formula & symmetry & case & functional & result & measured \\
\hline
monoclinic Fe$_{5}$Pt$_{3}$Ni$_{4}$ & Pm & +2.4% biaxial strain in the (001) plane, other dimensions held & EAM (force field) & E$_{strain}$ 16.06 meV atom⁻¹; mean in-plane stress σ$_{∥}$ (positive = tensile) 8.574 GPa & - \\
half-Heusler VFeSb & - & on the lattice of NbFeSb & PBE & average nearest-neighbor distance ⟨d$_{NN}$⟩ 2.579 Å; mean V-site bond distance (CN = 4) 2.579 Å & - \\
TaNbMo2Al12 & Pmmm & +1.5% biaxial strain in the (001) plane & PBEsol & theoretical VBM–CBM gap 0.00 eV & - \\
cubic silver sulphide (Ag$_{2}$S) & Fm-3m & - & HSE06 & theoretical VBM–CBM gap 0.00 eV & Ag2S (P21/c): band gap = 1.14 eV \\
monoclinic ZrTi$_{2}$VO$_{8}$ & Cm & - & PBEsol & mean atomic volume 12.4 Å^3/atom & - \\
trigonal Zn$_{5}$HgS$_{6}$ & P3m1 & - & r2SCAN & crystal density 4.850 g/cc; average nearest-neighbor distance ⟨d$_{NN}$⟩ 2.347 Å; unit-cell edge length a 3.852 Å; lattice constant c 19.18 Å; mean Zn-site bond distance (CN = 4) 2.347 Å & - \\
triclinic InGaAlSb$_{3}$ & P1 & P1 order with 62% unlike pairs & PET-OMAD-S (machine-learned potential) & compression modulus 46 GPa & - \\
tetragonal WCrO$_{4}$ & P-42$_{1}$m & +3% biaxial strain in the (110) plane & PBE & highest spin magnetic moment among all atomic sites 1.926 μ_B & - \\
trigonal ordered Na$_{0.5}$Li$_{2.5}$P & P3m1 & +2% biaxial strain in the (0001) plane & PBEsol & E$_{strain}$ 3.381 meV atom⁻¹; mean in-plane stress σ$_{∥}$ (positive = tensile) 1.838 GPa & - \\
rhombohedral MoCu & R-3m & - & PBEsol & unit-cell edge length a 2.641 Å; lattice constant c 13.54 Å; crystal density 9.716 g/cc; average nearest-neighbor distance ⟨d$_{NN}$⟩ 2.641 Å & - \\
rhombohedral ordered InGa$_{0.5}$Al$_{0.5}$O$_{3}$ & R3 & +2% uniaxial strain along [0001], other dimensions held & PBEsol & CBM effective mass 0.22 m0 & - \\
Mo2WN3 & Cmc21 & - & MACE-MPA-0 (machine-learned potential) & mean atomic volume 9.9 Å^3/atom & - \\